First-principles data

[HSE06 on r²SCAN geometries] low-density a-InGaZnO4 model with ρ = 5.24 g·cm⁻³, O atom (bonded to 1 In, 1 Ga and 1 Zn; 2.71 Å from the defect) at an O vacancy (charge 0; the missing O was bonded to 1 In, 1 Ga and 1 Zn; nearest metals Zn at 1.6 Å, Ga at 1.8 Å, In at 2.5 Å, Zn at 2.6 Å and In at 3.1 Å) (remark: such values missed their lab check; a learned potential made the glass): ¹⁷O quadrupole coupling C_Q (eQV_zz/h) = 4.95 MHz